[MACE-MPA-0 (machine-learned potential)] SrSbO₂Cl (Cmcm, no. 63): heat of formation = -2.25 eV per atom